Computed values

r²SCAN run on Cs₂Ni₂W₃O₁₂ in P2₁3, cubic finished: theoretical density = 5.97 g/cc, signed distance to the hull of all other phases (positive above) = 24 meV/atom, atomization energy per atom = 5.73 eV per atom
Boltzmann equation in the hybrid HSE06, with Ge's mass set to 121.8 run on ZnGeTeO6 in P42nm, temperature: 300, mass of: Ge, mass: 121.8 finished: wave-like tunneling fraction of κL at 300 K from the HSE06 Boltzmann transport equation with one element's atomic mass altered = 2.80 %, relative contribution of four-phonon processes to the scattering of heat-carrying modes at 300 K, from the HSE06 Boltzmann transport equation with the atomic mass of one element modified = 4.4 %, phonon mean free path at 50% cumulative lattice thermal conductivity at 300 K (BTE, HSE06, one element's mass changed) = 67.2 nm, κL along a at 300 K (HSE06 BTE, one element's mass changed) = 15.84 W/mK, BTE-calculated LTC along the b axis at 300 K using the HSE06 hybrid functional with one element assigned a different mass = 15.84 W/mK, lattice thermal conductivity along the c axis at 300 K (BTE, HSE06) with the atomic mass of one element altered = 16.73 W/mK